DFT results

## bare α-Al2O3(0001), surface Al atom (bonded to 3 O, and to Cl of the adsorbate; 0.4 Å above the adsorbate-free surface's top heavy atom; one of 3 alike) beside intact adsorbed TiCl4, coverage 0.73 per nm²
r2SCAN on r2SCAN+rVV10 geometries results
remark: partly dissociated, with a bond stretched by over 18%
ground-state q_Bader(Al): 2.46 e
Bader atomic charge q(Al) in the core-hole final state, hole charge counted: 2.87 e

## zinc-blende gallium phosphide (F-43m), Co-on-Ga substitution, charge -1, 3 unpaired electrons, no free-carrier scattering, 1e20 defects/cm³
PBEsol (partly with r2SCAN force constants) + T-matrix and Boltzmann transport results
remark: the same calculation in r2SCAN missed its lab check on dopants that give free carriers; the defect's scattering is probably a little low; leaves out scattering by the defect's spin or reorientation; the change in the bonds probably reaches beyond the atoms calculated
κ_lat(200 K): 121 W/m-K
κ_lat(400 K): 55.3 W/m-K
κ_lat(600 K): 34.0 W/m-K

## the aqueous conversion of [Co(C2H6O7P2)(H2O)4]⁺ (octahedral, singlet, ligand bound by 2 phosphoryl O, protonated at alcohol O and phosphoryl O ×2) to [Co(C2H6O7P2)(H2O)5]⁺ (octahedral, singlet, ligand bound by 1 phosphoryl O, protonated at alcohol O and phosphoryl O ×2), balanced by liquid water; ligand, in any protonation state: 1-hydroxyethane-1,1-diphosphonate
r2SCAN-D4/SMD//B3LYP-D4 with no outer waters results
remark: not checked against measurements
ΔG⦵ at 25 °C: 26.8 kJ/mol

## tetragonal hafnium silicate (I41/amd), Hf vacancy, charge -3, spin 1/2, about Cs symmetry, nucleus: O with 1 Si at 1.69 Å and 1 Hf at 2.35 Å, with the most spin
HSE06 results
remark: this charge is never the stable one
PAW-sphere p spin population of the atom: 0.696 electrons

## bare (100) face of TiN, tricarbonyl(trimethylenemethane)ruthenium adsorbed on a full inhibitor layer of trimethoxy(propyl)silane (bound by Si(nPr)(OMe)3 → SiC5H13O2* + CH3O*; 1.7 per nm²), 1.78 nm² cell
transition-state theory on r2SCAN+rVV10 results
remark: not checked against measurements; its electronic state is in doubt; with estimated vibrations
lg(k_des/s⁻¹), molecular desorption, T = 150 °C: 12.8

## the aqueous oxidation of the Si-Sb bond of SiH2(OH)-SbH2 (a cluster model of antimony-doped silicon) by peracetic acid, 3 further explicit waters, etchant at 1 mol/L, multistep oxidation
r2SCAN-D4/SMD//B3LYP-D4 results
remark: this method missed its lab check; in ωB97M-V/SMD it lies below a neighboring minimum, so is no barrier from that side
Gibbs free energy of the second transition state (H transfer) relative to the separated reactants at 25 °C: -230.5 kJ/mol

## gas-phase dissociative electron attachment e⁻ + TiF2(NMe2) → TiF2 + NMe2⁻
PBE0-D3(BJ)//ωB97X-D3(BJ) results
remark: not checked against measurements
thermodynamic threshold (T = 0 K): 3.18 eV

## a free-standing (010) film of 8 cation layers cut from antipolar orthorhombic (Pbca) ZrO2, indexed on a 10.1 × 5.3 × 5.1 Å cell, bare
r2SCAN+rVV10 results
remark: not checked against measurements
avg. bond length of surface O (CN = 2): 1.96 Å
⟨q_Bader⟩ of surface O_2c: -1.21 e
avg. bond length of surface O (CN = 3): 2.10 Å
⟨q_Bader⟩ of surface O_3c: -1.33 e
avg. bond length of surface O (CN = 4): 2.26 Å
⟨q_Bader⟩ of surface O_4c: -1.38 e